Relaxed structures from a DFT study of SiH2I2 adsorbed on Si-terminated CoSi2(111) precovered with 3.4 acac per nm²

They can include metastable forms and reference structures, such as a clean host or a free molecule. Learned potentials proposed many of the starting structures, and made any amorphous part.

A slab (C25Co48H37I2O10Si97), relaxed in rev-vdW-DF2 with the first 72 atoms held:
219
Lattice="13.1029 0 0 -6.5515 11.3475 0 0 0 32.5" pbc="T T F"
Si 4.368 0 6
Si 10.919 0 6
Si 1.092 1.891 6
Si 7.643 1.891 6
Si -2.184 3.783 6
Si 4.368 3.783 6
Si 1.092 5.674 6
Si 7.643 5.674 6
Si -2.184 7.565 6
Si 4.368 7.565 6
Si -5.46 9.456 6
Si 1.092 9.456 6
Co 2.184 0 6.772
Co 8.735 0 6.772
Co -1.092 1.891 6.772
Co 5.46 1.891 6.772
Co 2.184 3.783 6.772
Co 8.735 3.783 6.772
Co -1.092 5.674 6.772
Co 5.459 5.674 6.772
Co -4.368 7.565 6.772
Co 2.184 7.565 6.772
Co -1.092 9.456 6.772
Co 5.459 9.456 6.772
Si 0 0 7.544
Si 6.551 0 7.544
Si 3.276 1.891 7.544
Si 9.827 1.891 7.544
Si 0 3.783 7.544
Si 6.551 3.783 7.544
Si -3.276 5.674 7.544
Si 3.276 5.674 7.544
Si 0 7.565 7.544
Si 6.551 7.565 7.544
Si -3.276 9.456 7.544
Si 3.276 9.456 7.544
Si 2.184 0 9.088
Si 8.735 0 9.088
Si -1.092 1.891 9.088
Si 5.46 1.891 9.088
Si 2.184 3.783 9.088
Si 8.735 3.783 9.088
Si -1.092 5.674 9.088
Si 5.459 5.674 9.088
Si -4.368 7.565 9.088
Si 2.184 7.565 9.088
Si -1.092 9.456 9.088
Si 5.459 9.456 9.088
Co 0 0 9.861
Co 6.551 0 9.861
Co 3.276 1.891 9.861
Co 9.827 1.891 9.861
Co 0 3.783 9.861
Co 6.551 3.783 9.861
Co -3.276 5.674 9.861
Co 3.276 5.674 9.861
Co 0 7.565 9.861
Co 6.551 7.565 9.861
Co -3.276 9.456 9.861
Co 3.276 9.456 9.861
Si 4.368 0 10.633
Si 10.919 0 10.633
Si 1.092 1.891 10.633
Si 7.643 1.891 10.633
Si -2.184 3.783 10.633
Si 4.368 3.783 10.633
Si 1.092 5.674 10.633
Si 7.643 5.674 10.633
Si -2.184 7.565 10.633
Si 4.368 7.565 10.633
Si -5.46 9.456 10.633
Si 1.092 9.456 10.633
Si 13.087 0 12.173
Si 3.274 1.891 12.164
Si 9.833 1.888 12.178
Si -0.003 3.78 12.182
Si 6.548 3.781 12.173
Si 3.277 5.675 12.179
Si 9.825 5.673 12.18
Si 0.012 7.564 12.183
Si 6.532 7.566 12.174
Si -3.276 9.445 12.165
Si 3.276 9.459 12.179
Si 0.017 11.33 12.17
Co 7.652 1.886 12.943
Co 7.631 5.672 12.929
Co -2.174 7.568 12.932
Co 4.355 7.568 12.948
Co 1.102 9.443 12.949
Co -2.17 11.332 12.946
Co 10.923 0.002 12.963
Co 1.087 1.888 12.984
Co -2.185 3.788 12.951
Co 4.368 3.775 12.97
Co 1.093 5.677 12.953
Co 7.628 9.45 12.966
Si 5.465 1.876 13.596
Si 2.182 3.787 13.645
Si -4.365 7.563 13.626
Si -4.36 11.336 13.553
Si 11.997 1.896 13.692
Si 8.726 3.777 13.66
Si -1.086 5.671 13.676
Si 5.45 5.68 13.681
Si 2.185 7.557 13.724
Si -1.081 9.455 13.69
Si 5.439 9.452 13.688
Si 2.18 11.343 13.68
Si 7.622 5.717 15.245
Si -2.15 7.563 15.241
Si 10.874 0.012 15.306
Si 1.02 1.911 15.349
Si 7.625 1.916 15.286
Si 4.371 3.843 15.328
Si 10.883 3.797 15.285
Si 1.089 5.66 15.293
Si 4.341 7.574 15.284
Si 1.111 9.428 15.277
Si 7.575 9.421 15.327
Si -2.179 11.313 15.284
Co 5.425 1.888 15.817
Co -4.414 11.334 15.755
Co 2.193 3.758 15.899
Co 8.692 3.83 15.936
Co -4.339 7.583 15.885
Co 8.691 0.017 15.952
Co 11.953 1.916 15.98
Co -1.1 5.675 15.964
Co 5.451 5.715 15.966
Co 2.187 7.519 16.032
Co -1.066 9.457 15.991
Co 5.391 9.458 15.968
Si 3.265 1.85 16.593
Si 9.805 5.7 16.604
Si -3.266 9.459 16.599
Si 6.549 0.019 16.747
Si 9.722 1.937 16.72
Si -0.011 3.808 16.709
Si 6.527 3.815 16.652
Si 6.617 7.538 16.72
Si 0.003 7.573 16.676
Si 6.551 11.326 16.672
Si 3.263 5.637 16.819
Si 3.154 9.484 16.786
H 11.053 0.308 18.02
H 4.639 7.957 18.042
O 3.269 1.243 18.207
O 6.27 3.124 18.242
O -3.561 9.886 18.239
O 6.347 0.338 18.442
O 0.548 4.013 18.398
O 9.498 2.124 18.54
O 6.978 7.554 18.5
O -6.205 11.326 18.465
O 3.32 5.301 18.564
H -1.493 5.826 18.647
O 2.918 9.545 18.626
C 11.336 0.791 18.956
C 4.89 8.409 19.005
C 12.647 0.547 19.34
H 8.228 4.686 19.286
C 0.322 4.968 19.286
C 10.396 1.722 19.402
C 6.813 3.12 19.434
C 6.197 8.139 19.388
C -3.071 9.967 19.448
C 3.397 1.119 19.496
H -1.645 8.409 19.493
C 3.856 9.215 19.482
C -1.092 5.319 19.558
C 6.693 0.625 19.671
H -1.718 4.425 19.683
C 2.751 5.566 19.717
H 6.615 5.222 19.751
H -3.299 7.874 19.824
C 7.351 4.42 19.916
H 4.245 3.008 19.952
C 1.373 5.59 19.967
C -2.579 8.685 20.028
H 0.951 10.037 20.039
H 2.485 2.954 20.077
C -3.007 11.202 20.097
C 6.902 1.923 20.151
C 3.403 2.38 20.287
H -1.204 5.996 20.416
H 4.523 6.482 20.518
H 7.496 9.372 20.546
C 0.17 0.949 20.637
H 0.415 2.027 20.612
C 0.332 10.785 20.561
C 6.883 8.463 20.675
H 1.11 0.402 20.777
C 10.326 2.329 20.77
H 9.649 3.189 20.77
C 3.705 5.827 20.846
H -0.639 10.311 20.765
H 1.081 6.12 20.878
H 7.576 7.645 20.924
C 3.672 9.705 20.883
H 3.099 10.639 20.882
H 7.652 4.388 20.972
H 11.316 2.652 21.12
H -2.37 8.749 21.104
H 7.242 2.001 21.186
H 4.16 4.878 21.18
H -2.766 11.196 21.162
H 3.49 2.194 21.366
H 4.632 9.871 21.386
H 12.604 0.772 21.49
H 9.954 1.589 21.5
H 6.188 8.61 21.509
H 3.108 8.956 21.47
H 0.793 11.058 21.521
H 3.19 6.271 21.711
H -0.421 4.706 22.682
I 9.671 5.872 23.164
I 0.194 7.844 23.328
Si -1.008 5.699 23.625
H -0.837 5.266 25.038

A slab (C25Co48H37I2O10Si97), relaxed in rev-vdW-DF2 with the first 72 atoms held:
219
Lattice="13.1029 0 0 -6.5515 11.3475 0 0 0 32.5" pbc="T T F"
Si 4.368 0 6
Si 10.919 0 6
Si 1.092 1.891 6
Si 7.643 1.891 6
Si -2.184 3.783 6
Si 4.368 3.783 6
Si 1.092 5.674 6
Si 7.643 5.674 6
Si -2.184 7.565 6
Si 4.368 7.565 6
Si -5.46 9.456 6
Si 1.092 9.456 6
Co 2.184 0 6.772
Co 8.735 0 6.772
Co -1.092 1.891 6.772
Co 5.46 1.891 6.772
Co 2.184 3.783 6.772
Co 8.735 3.783 6.772
Co -1.092 5.674 6.772
Co 5.459 5.674 6.772
Co -4.368 7.565 6.772
Co 2.184 7.565 6.772
Co -1.092 9.456 6.772
Co 5.459 9.456 6.772
Si 0 0 7.544
Si 6.551 0 7.544
Si 3.276 1.891 7.544
Si 9.827 1.891 7.544
Si 0 3.783 7.544
Si 6.551 3.783 7.544
Si -3.276 5.674 7.544
Si 3.276 5.674 7.544
Si 0 7.565 7.544
Si 6.551 7.565 7.544
Si -3.276 9.456 7.544
Si 3.276 9.456 7.544
Si 2.184 0 9.088
Si 8.735 0 9.088
Si -1.092 1.891 9.088
Si 5.46 1.891 9.088
Si 2.184 3.783 9.088
Si 8.735 3.783 9.088
Si -1.092 5.674 9.088
Si 5.459 5.674 9.088
Si -4.368 7.565 9.088
Si 2.184 7.565 9.088
Si -1.092 9.456 9.088
Si 5.459 9.456 9.088
Co 0 0 9.861
Co 6.551 0 9.861
Co 3.276 1.891 9.861
Co 9.827 1.891 9.861
Co 0 3.783 9.861
Co 6.551 3.783 9.861
Co -3.276 5.674 9.861
Co 3.276 5.674 9.861
Co 0 7.565 9.861
Co 6.551 7.565 9.861
Co -3.276 9.456 9.861
Co 3.276 9.456 9.861
Si 4.368 0 10.633
Si 10.919 0 10.633
Si 1.092 1.891 10.633
Si 7.643 1.891 10.633
Si -2.184 3.783 10.633
Si 4.368 3.783 10.633
Si 1.092 5.674 10.633
Si 7.643 5.674 10.633
Si -2.184 7.565 10.633
Si 4.368 7.565 10.633
Si -5.46 9.456 10.633
Si 1.092 9.456 10.633
Si 3.274 1.88 12.12
Si 9.855 1.875 12.145
Si 0.011 3.771 12.148
Si 6.563 3.765 12.131
Si 3.272 5.661 12.146
Si 6.534 7.541 12.14
Si -3.267 9.429 12.129
Si 0.026 11.337 12.131
Si 6.543 11.323 12.132
Si -3.259 5.649 12.152
Si 0.03 7.54 12.158
Si 3.288 9.432 12.15
Co 1.098 1.855 13.01
Co 7.683 1.867 13.009
Co 4.38 3.746 13.002
Co 7.647 5.642 13.003
Co -2.152 7.54 12.975
Co 1.113 9.439 12.97
Co 7.644 9.406 12.995
Co -2.156 11.306 12.954
Co 4.388 11.319 13.045
Co -2.16 3.764 13.054
Co 1.111 5.655 13.059
Co 4.358 7.534 13.056
Si -4.354 11.312 13.45
Si 5.479 1.864 13.466
Si 2.191 3.76 13.537
Si 5.451 5.659 13.548
Si -4.349 7.55 13.507
Si -1.07 9.459 13.547
Si -1.086 1.883 13.571
Si 8.745 3.777 13.553
Si -1.079 5.675 13.592
Si 2.171 7.583 13.637
Si 5.454 9.437 13.565
Si 2.193 11.336 13.559
Si 3.98 0.621 15.183
Si 7.235 2.552 15.234
Si 7.245 6.361 15.219
Si -2.53 8.228 15.204
Si 0.757 10.075 15.249
Si 7.241 10.107 15.244
Si 10.535 0.675 15.287
Si 0.69 2.55 15.265
Si 3.992 4.449 15.259
Si 10.519 4.447 15.286
Si 0.728 6.304 15.308
Si 3.984 8.22 15.326
Co 1.775 0.665 15.499
Co 5.034 2.541 15.525
Co -4.725 8.258 15.621
Co 8.335 0.689 15.691
Co -1.488 2.589 15.721
Co 1.819 4.412 15.667
Co 8.306 4.479 15.687
Co 5.07 6.341 15.706
Co -1.444 10.133 15.722
Co 5.054 10.14 15.698
Co -1.48 6.344 15.766
Co 1.813 8.191 15.864
Si 2.903 2.495 16.486
Si 6.127 4.415 16.521
Si 9.42 6.36 16.459
Si -3.662 10.16 16.5
Si -0.315 0.646 16.556
Si 6.144 0.721 16.584
Si 9.372 2.601 16.58
Si -0.354 4.455 16.607
Si -0.377 8.23 16.554
Si 6.233 8.209 16.56
Si 2.828 10.165 16.646
Si 2.88 6.263 16.68
H 10.734 0.987 17.876
H 4.25 8.584 17.915
O 3.033 1.804 18.064
O 5.919 3.822 18.145
O -3.864 10.414 18.188
O -0.004 0.599 18.346
O 6.063 0.98 18.292
O 0.136 4.658 18.309
O 6.582 8.158 18.317
O 9.196 2.811 18.377
O 2.943 6.018 18.418
O 2.601 10.257 18.456
H -1.939 6.563 18.667
C 10.997 1.437 18.831
C 4.519 9.034 18.871
C 12.296 1.155 19.231
H 7.885 5.397 19.174
C -0.085 5.646 19.163
C 5.828 8.752 19.23
C 10.073 2.383 19.259
C 6.507 3.795 19.316
C 3.514 9.882 19.333
C 3.078 1.74 19.358
C -3.364 10.583 19.384
C 6.403 1.282 19.516
H -2.103 5.049 19.541
C -1.502 5.965 19.492
H -1.941 9.021 19.53
C 2.355 6.262 19.569
H 6.277 5.878 19.716
H 2.118 3.593 19.761
C 7.038 5.089 19.824
C 0.973 6.282 19.819
H 3.882 3.638 19.861
H -3.598 8.516 19.885
H 0.616 10.678 19.893
C 3.233 0.491 19.994
C 6.615 2.583 20.002
C -2.874 9.332 20.04
C 2.998 3.023 20.105
H 7.217 9.959 20.3
C 6.584 0.102 20.419
H -1.591 6.534 20.428
H 4.134 7.147 20.396
C -0.187 1.508 20.544
C 6.559 9.091 20.484
H 0.067 2.583 20.561
C 9.988 2.986 20.628
H 9.355 3.879 20.613
H -0.95 11.013 20.649
H 9.415 0.013 20.731
H 0.748 0.949 20.674
C 3.305 6.495 20.704
H 0.69 6.805 20.737
C 3.307 10.357 20.732
H 7.21 8.246 20.758
H 7.374 5.033 20.868
H 6.978 2.643 21.03
H 10.981 3.253 21.013
H 3.75 5.532 21.013
H 3.453 0.516 21.064
H -2.669 9.462 21.112
H 2.94 2.872 21.191
H 9.551 2.264 21.339
H 5.894 9.31 21.326
H 2.608 9.677 21.253
H 4.242 10.372 21.304
H 7.073 0.374 21.364
H 12.239 1.306 21.386
H 2.797 6.916 21.583
H 5.111 3.679 22.427
Si 4.856 4.298 23.757
I 5.91 6.535 23.775
I 2.414 4.325 24.14
H 5.476 3.499 24.848

A slab (C25Co48H37I2O10Si97), relaxed in rev-vdW-DF2 with the first 72 atoms held:
219
Lattice="13.1029 0 0 -6.5515 11.3475 0 0 0 32.5" pbc="T T F"
Si 4.368 0 6
Si 10.919 0 6
Si 1.092 1.891 6
Si 7.643 1.891 6
Si -2.184 3.783 6
Si 4.368 3.783 6
Si 1.092 5.674 6
Si 7.643 5.674 6
Si -2.184 7.565 6
Si 4.368 7.565 6
Si -5.46 9.456 6
Si 1.092 9.456 6
Co 2.184 0 6.772
Co 8.735 0 6.772
Co -1.092 1.891 6.772
Co 5.46 1.891 6.772
Co 2.184 3.783 6.772
Co 8.735 3.783 6.772
Co -1.092 5.674 6.772
Co 5.459 5.674 6.772
Co -4.368 7.565 6.772
Co 2.184 7.565 6.772
Co -1.092 9.456 6.772
Co 5.459 9.456 6.772
Si 0 0 7.544
Si 6.551 0 7.544
Si 3.276 1.891 7.544
Si 9.827 1.891 7.544
Si 0 3.783 7.544
Si 6.551 3.783 7.544
Si -3.276 5.674 7.544
Si 3.276 5.674 7.544
Si 0 7.565 7.544
Si 6.551 7.565 7.544
Si -3.276 9.456 7.544
Si 3.276 9.456 7.544
Si 2.184 0 9.088
Si 8.735 0 9.088
Si -1.092 1.891 9.088
Si 5.46 1.891 9.088
Si 2.184 3.783 9.088
Si 8.735 3.783 9.088
Si -1.092 5.674 9.088
Si 5.459 5.674 9.088
Si -4.368 7.565 9.088
Si 2.184 7.565 9.088
Si -1.092 9.456 9.088
Si 5.459 9.456 9.088
Co 0 0 9.861
Co 6.551 0 9.861
Co 3.276 1.891 9.861
Co 9.827 1.891 9.861
Co 0 3.783 9.861
Co 6.551 3.783 9.861
Co -3.276 5.674 9.861
Co 3.276 5.674 9.861
Co 0 7.565 9.861
Co 6.551 7.565 9.861
Co -3.276 9.456 9.861
Co 3.276 9.456 9.861
Si 4.368 0 10.633
Si 10.919 0 10.633
Si 1.092 1.891 10.633
Si 7.643 1.891 10.633
Si -2.184 3.783 10.633
Si 4.368 3.783 10.633
Si 1.092 5.674 10.633
Si 7.643 5.674 10.633
Si -2.184 7.565 10.633
Si 4.368 7.565 10.633
Si -5.46 9.456 10.633
Si 1.092 9.456 10.633
Si 13.089 0 12.173
Si 3.273 1.892 12.164
Si 9.836 1.89 12.178
Si -0.001 3.781 12.183
Si 6.551 3.783 12.172
Si -3.276 5.674 12.18
Si 3.278 5.676 12.179
Si 0.013 7.565 12.183
Si 6.533 7.567 12.174
Si -3.276 9.445 12.164
Si 3.278 9.461 12.179
Si 0.02 11.331 12.169
Co 7.655 1.888 12.942
Co 7.632 5.673 12.932
Co -2.173 7.569 12.934
Co 4.355 7.57 12.947
Co 1.103 9.445 12.95
Co -2.169 11.33 12.94
Co 10.925 0.004 12.962
Co 1.09 1.888 12.985
Co -2.183 3.791 12.951
Co 4.369 3.776 12.968
Co 1.094 5.678 12.953
Co 7.629 9.45 12.966
Si 5.467 1.875 13.583
Si 2.183 3.789 13.649
Si -4.362 7.564 13.625
Si -4.358 11.334 13.56
Si 11.999 1.898 13.693
Si 8.73 3.78 13.663
Si -1.084 5.673 13.679
Si 5.451 5.683 13.679
Si 2.186 7.56 13.723
Si -1.08 9.457 13.691
Si 5.441 9.454 13.688
Si 2.182 11.345 13.68
Si -2.148 7.576 15.245
Si 10.877 0.021 15.305
Si 1.024 1.916 15.347
Si 7.635 1.926 15.286
Si 10.888 3.806 15.286
Si 4.373 3.855 15.324
Si 1.094 5.666 15.294
Si 7.623 5.723 15.251
Si 4.342 7.584 15.283
Si 1.113 9.44 15.277
Si 7.578 9.43 15.329
Si -2.177 11.323 15.274
Co 5.433 1.901 15.8
Co -4.409 11.338 15.766
Co 2.195 3.763 15.905
Co 8.697 3.839 15.942
Co -4.337 7.591 15.882
Co 8.697 0.027 15.953
Co 11.958 1.924 15.982
Co -1.096 5.686 15.968
Co 5.449 5.725 15.964
Co 2.187 7.532 16.029
Co -1.063 9.472 15.993
Co 5.394 9.468 15.968
Si 3.277 1.861 16.57
Si -3.292 5.71 16.606
Si -3.261 9.47 16.615
Si 6.55 0.036 16.743
Si 9.729 1.946 16.727
Si -0.01 3.817 16.711
Si 6.528 3.821 16.651
Si 6.617 7.547 16.716
Si 0.003 7.583 16.678
Si 6.556 11.333 16.676
Si 3.258 5.65 16.815
Si 3.157 9.494 16.785
H 11.07 0.319 18.02
H 4.637 7.962 18.039
O 3.346 1.115 18.134
O 6.258 3.158 18.252
O -3.539 9.758 18.288
O 6.36 0.365 18.437
O 0.552 4.019 18.4
O 9.508 2.124 18.55
O 6.977 7.558 18.497
O -6.192 11.331 18.471
O 3.284 5.323 18.552
O 2.921 9.556 18.627
H -1.494 5.872 18.739
C 11.349 0.793 18.962
C 4.891 8.414 19
C 12.659 0.546 19.349
H 8.253 4.693 19.259
C 0.314 4.947 19.312
C 3.388 1.074 19.434
C 10.405 1.717 19.412
C 6.822 3.147 19.435
C 6.198 8.144 19.383
C 3.86 9.223 19.48
C -3.063 9.924 19.496
H -1.728 4.369 19.615
C -1.105 5.273 19.596
C 6.697 0.649 19.667
C 2.737 5.56 19.722
H -1.643 8.364 19.656
H 2.432 2.934 19.816
H 6.657 5.252 19.756
H 4.196 2.982 19.887
C 7.386 4.44 19.908
C 1.364 5.56 20.002
H -3.304 7.854 19.983
H 0.949 10.06 20.038
C 6.911 1.948 20.149
C -3.016 11.185 20.091
C 3.317 2.37 20.156
C -2.585 8.671 20.154
H -1.227 5.85 20.523
H 4.487 6.53 20.51
H 7.514 9.363 20.533
H 0.422 2.01 20.647
C 0.331 10.808 20.558
C 0.177 0.932 20.653
C 6.881 8.469 20.671
H 1.118 0.384 20.789
C 10.329 2.31 20.786
H 9.651 3.17 20.789
C 3.72 5.808 20.826
H -0.645 10.34 20.756
H 1.082 6.046 20.941
H 7.55 7.637 20.936
C 3.683 9.709 20.883
H 3.069 10.616 20.892
H 7.704 4.409 20.959
H 11.317 2.628 21.144
H 4.249 4.868 21.064
H 7.269 2.019 21.177
H 3.277 2.239 21.245
H -2.396 8.797 21.23
H -2.805 11.225 21.163
H 4.646 9.923 21.364
H 12.609 0.741 21.501
H 9.951 1.562 21.504
H 6.182 8.64 21.497
H 3.172 8.937 21.486
H 0.788 11.08 21.52
H 3.227 6.156 21.743
H 5.386 2.942 22.552
Si 5.129 3.551 23.885
I 6.242 5.752 23.947
I 2.69 3.67 24.218
H 5.699 2.726 24.983

A slab (C25Co48H37I2O10Si97), relaxed in rev-vdW-DF2 with the first 72 atoms held:
219
Lattice="13.1029 0 0 -6.5515 11.3475 0 0 0 32.5" pbc="T T F"
Si 4.368 0 6
Si 10.919 0 6
Si 1.092 1.891 6
Si 7.643 1.891 6
Si -2.184 3.783 6
Si 4.368 3.783 6
Si 1.092 5.674 6
Si 7.643 5.674 6
Si -2.184 7.565 6
Si 4.368 7.565 6
Si -5.46 9.456 6
Si 1.092 9.456 6
Co 2.184 0 6.772
Co 8.735 0 6.772
Co -1.092 1.891 6.772
Co 5.46 1.891 6.772
Co 2.184 3.783 6.772
Co 8.735 3.783 6.772
Co -1.092 5.674 6.772
Co 5.459 5.674 6.772
Co -4.368 7.565 6.772
Co 2.184 7.565 6.772
Co -1.092 9.456 6.772
Co 5.459 9.456 6.772
Si 0 0 7.544
Si 6.551 0 7.544
Si 3.276 1.891 7.544
Si 9.827 1.891 7.544
Si 0 3.783 7.544
Si 6.551 3.783 7.544
Si -3.276 5.674 7.544
Si 3.276 5.674 7.544
Si 0 7.565 7.544
Si 6.551 7.565 7.544
Si -3.276 9.456 7.544
Si 3.276 9.456 7.544
Si 2.184 0 9.088
Si 8.735 0 9.088
Si -1.092 1.891 9.088
Si 5.46 1.891 9.088
Si 2.184 3.783 9.088
Si 8.735 3.783 9.088
Si -1.092 5.674 9.088
Si 5.459 5.674 9.088
Si -4.368 7.565 9.088
Si 2.184 7.565 9.088
Si -1.092 9.456 9.088
Si 5.459 9.456 9.088
Co 0 0 9.861
Co 6.551 0 9.861
Co 3.276 1.891 9.861
Co 9.827 1.891 9.861
Co 0 3.783 9.861
Co 6.551 3.783 9.861
Co -3.276 5.674 9.861
Co 3.276 5.674 9.861
Co 0 7.565 9.861
Co 6.551 7.565 9.861
Co -3.276 9.456 9.861
Co 3.276 9.456 9.861
Si 4.368 0 10.633
Si 10.919 0 10.633
Si 1.092 1.891 10.633
Si 7.643 1.891 10.633
Si -2.184 3.783 10.633
Si 4.368 3.783 10.633
Si 1.092 5.674 10.633
Si 7.643 5.674 10.633
Si -2.184 7.565 10.633
Si 4.368 7.565 10.633
Si -5.46 9.456 10.633
Si 1.092 9.456 10.633
Si 6.521 0.003 12.173
Si 3.279 1.888 12.182
Si 9.816 1.902 12.162
Si 0.018 3.775 12.179
Si 6.557 3.788 12.178
Si 3.279 5.67 12.176
Si 9.832 5.653 12.179
Si -0.002 7.546 12.175
Si 6.567 7.57 12.178
Si -3.282 9.445 12.186
Si 3.264 9.438 12.163
Si -6.53 11.343 12.161
Co 4.376 3.778 12.917
Co -2.192 7.538 12.94
Co 4.368 11.345 12.916
Co 1.119 1.873 12.964
Co 7.629 1.891 12.959
Co -2.17 3.771 12.979
Co 1.099 5.667 12.962
Co 7.649 5.683 12.952
Co 4.371 7.559 12.955
Co -5.435 9.471 12.991
Co 1.08 9.45 12.952
Co -2.213 11.341 12.964
Si -1.077 1.869 13.583
Si -1.108 9.438 13.617
Si 5.46 9.463 13.585
Si 2.184 11.346 13.573
Si 5.446 1.886 13.701
Si 2.198 3.78 13.681
Si 8.738 3.785 13.666
Si -1.08 5.666 13.695
Si 5.462 5.658 13.679
Si 2.181 7.566 13.677
Si 8.734 7.556 13.702
Si 2.174 0.005 13.815
Si 4.39 3.769 15.226
Si 4.32 11.332 15.225
Si 4.281 0.015 15.289
Si 1.122 1.91 15.294
Si 7.606 1.961 15.298
Si 1.127 5.699 15.327
Si 7.635 5.677 15.293
Si -2.2 7.503 15.264
Si 4.368 7.483 15.294
Si 1.049 9.446 15.291
Si -5.449 9.476 15.328
Si -2.161 3.821 15.351
Co 8.672 0.038 15.8
Co 12.005 1.873 15.799
Co 5.438 9.432 15.819
Co 8.752 3.819 15.935
Co -1.155 9.437 15.86
Co 5.429 1.861 16.004
Co 2.223 3.815 15.959
Co 5.465 5.605 15.963
Co -1.04 5.677 15.984
Co 2.194 7.603 15.961
Co 8.717 7.55 16.003
Co 2.134 0.05 16.277
Si 9.828 1.885 16.596
Si -3.269 9.412 16.598
Si 3.291 9.484 16.59
Si -0.018 11.334 16.626
Si 6.432 11.317 16.628
Si 3.29 1.974 16.711
Si 0.046 3.735 16.73
Si -0.004 7.611 16.734
Si 6.45 7.566 16.694
Si 6.607 3.709 16.777
Si -3.206 5.654 16.795
Si 3.248 5.721 16.806
H 4.567 4.005 18.015
H 7.704 5.966 18.024
O 3.372 10.421 18.076
O 0.139 10.58 18.212
O -0.043 0.087 18.3
C 1.418 0.291 18.327
O 10.023 1.867 18.3
O -0.053 3.131 18.353
O 0.093 7.68 18.475
O 6.125 7.77 18.5
O 6.849 3.377 18.6
O -3.034 5.591 18.637
O 3.141 5.899 18.636
H -4.816 9.529 18.751
C 1.701 1.581 19.029
C 4.79 4.321 19.034
C 7.928 6.418 18.991
H 4.997 1.049 19.121
C 0.995 2.742 19.132
C -4.554 10.508 19.174
H -3.457 10.575 19.242
C 6.988 7.362 19.401
H 2.248 8.468 19.414
C 3.133 10.403 19.352
C -0.49 10.567 19.36
C 6.022 3.849 19.495
C 3.954 5.325 19.495
C 9.203 6.13 19.462
C 9.928 1.544 19.556
H 2.534 1.518 19.739
C -0.263 8.071 19.668
H 1.419 4.737 19.759
C 5.591 0.526 19.898
H 3.928 8.538 19.908
C 2.966 9.072 19.991
C 9.691 0.262 20.065
H 6.467 1.167 20.09
C -0.639 9.366 20.058
H 9.448 3.513 20.197
C 1.288 3.743 20.206
H -4.965 10.567 20.199
H 11.159 3.11 20.282
H -0.574 6.055 20.309
C 10.148 2.709 20.47
C -0.14 6.988 20.696
C 6.888 8.011 20.748
H 6.12 8.795 20.724
H 12.804 0.217 20.828
H 4.999 0.414 20.816
H 2.175 3.469 20.794
C -3.401 6.432 20.838
H 0.424 3.812 20.893
C 6.508 3.842 20.913
C 3.91 5.864 20.891
H 0.93 6.789 20.869
H -2.944 7.438 20.858
H 7.39 3.196 20.994
H 4.531 6.767 20.983
H 7.842 8.477 21.036
H 2.665 9.139 21.044
H 9.573 0.187 21.147
H -2.625 5.708 21.115
H 2.882 6.159 21.135
H -1.017 9.455 21.079
H 6.803 4.857 21.227
H 10.033 2.446 21.529
H 6.637 7.281 21.536
H 5.73 3.486 21.604
H 4.254 5.128 21.626
H 8.897 6.405 21.581
H -0.597 7.262 21.655
Si -0.19 0.63 22.25
H -0.64 2.021 22.512
I 2.146 0.478 23.033
I 4.946 10.486 23.628
